Simulation summary

a free-standing (001) film of 6 cation layers cut from tetragonal (P42/nmc) HfO2, indexed on a 3.6 × 3.6 × 5.2 Å cell, with 1 × (O replaced by 2 Cl) on each face per 25 Å² cell | r2SCAN+rVV10 (remark: not checked against measurements; the film left that phase as it relaxed, and what it became depends on the search) | average bond length of 4-fold coordinated O at the surface with the lower vacuum level: 2.16 Å | Bader charge averaged over O sites bound to 4 cations on the face of lower vacuum level: -1.34 e
free-standing ZrO2 slab (parent phase: polar orthorhombic Pca21, orientation: (111), cation layers: 5), polar axis c, 1×2 cell, with 1 × (F⁻ added on the positive face and O replaced by F on the negative face) per 92 Å² cell | r2SCAN+rVV10 (remark: not checked against measurements) | average bond length d_avg of O coordinated to 4 metal atoms at the surface with negative polarization charge: 2.20 Å | average partial charge (Bader) of O with cation coordination number 4 at the negative polar surface: -1.34 e